Compound	Space group	System	Functional	Remark	Isotropic ⁷³Ge hyperfine coupling a [MHz]	Axial ⁷³Ge hyperfine coupling b (A∥ = a + 2b) [MHz]
alpha-germanium	-	mercury on a lattice site (HgGe), at the measured lattice, charge 0, spin 1, about C3v symmetry, nucleus: Ge with 4 Ge at 2.43 to 2.46 Å, 3.99 Å from the atom with the most spin, mean of 3 alike	HSE06	the ground state is unsure; probably depends on the cell's size; sensitive to the k-mesh; the isotropic part lacks core polarization	-0.81	-0.48
rutile GeO2	P42/mnm	N on O's site next to N on O's site, charge -1, spin 1/2, about C1 symmetry, nucleus: Ge with 5 O at 1.87 to 1.93 Å and 1 N at 1.90 Å, 1.9 Å from the atom with the most spin	HSE06	the isotropic part lacks core polarization	19.0	0.47